We ran HSE06 on r2SCAN geometries on an O atom (neighbours Ga at 2.01 Å (which has 5 O), Ga at 2.02 Å (6 O), In at 2.15 Å (6 O), Zn at 2.18 Å (4 O); 2.83 Å from the defect) at an O vacancy holding one H (charge 0; as H on metal; the missing O was bonded to 1 In, 1 Ga and 1 Zn; nearest metals Ga at 1.9 Å, Zn at 1.9 Å, In at 2.5 Å, Ga at 2.6 Å and In at 2.9 Å) in amorphous InGaZnO4 (remark: a learned potential made the glass; it may ionize in a larger cell; this form is never the stable one in HSE06) and found that its s-like net spin within the atom's PAW radius is 0.007 electrons and its α minus β p-electron population in the atom's PAW sphere is 0.050 electrons.